DFT results

Task: estimate the PBEsol result for beta-MnB (under uniaxial strain of +1.5% in the [010] direction, other dimensions fixed).
Answer: avg. NN distance rNN 1.980 Å, shortest B–X distance (X in the first shell) 1.815 Å and longest center-to-vertex distance in the B coordination polyhedron 1.815 Å

Task: estimate the r2SCAN result for rhombohedral Al3In4P4As3 (space group R3m) (at the lattice parameters of In4Al3P4Sb3).
Answer: avg. NN distance rNN 2.545 Å and mean As-site bond distance (CN = 4) 2.627 Å

Q: What does r2SCAN give for orthorhombic Ta3N5 ([001], [010] shear strain component = +4.5%)?
A: The avg. NN distance rNN is 1.992 Å, the shortest Ta–X distance (X in the first shell) is 1.947 Å and the longest center-to-vertex distance in the Ta coordination polyhedron is 2.294 Å.

Q: What does r2SCAN give for orthorhombic Rh3Co2Ru3 (space group Pmm2) ([010], [001] shear strain component = +3%)?
A: The avg. NN distance rNN is 2.574 Å, the shortest Co–X distance (X in the first shell) is 2.555 Å and the longest center-to-vertex distance in the Co coordination polyhedron is 2.699 Å.

Task: estimate the r2SCAN result for tetragonal WSc2 (space group I4/mmm) (at the lattice parameters of U2W).
Answer: avg. NN distance rNN 2.823 Å and mean Sc-site bond distance (CN = 14) 3.118 Å

Q: What does r2SCAN give for monoclinic BiMnCa2O6 (space group C2/m) (under uniaxial strain of -2.4% in the [010] direction, other dimensions fixed)?
A: The avg. NN distance rNN is 2.018 Å, the shortest O–X distance (X in the first shell) is 1.892 Å and the longest center-to-vertex distance in the O coordination polyhedron is 1.944 Å.

Q: What does r2SCAN give for cubic TiPt (space group P213) (at the lattice parameters of PtAl)?
A: The avg. NN distance rNN is 2.592 Å and the mean Ti-site bond distance (CN = 7) is 2.610 Å.

Task: estimate the r2SCAN result for cubic Y2C3 (space group I-43d) (under uniaxial strain of -3% in the [110] direction, other dimensions fixed).
Answer: avg. NN distance rNN 1.782 Å and longest center-to-vertex distance in the Y coordination polyhedron 3.017 Å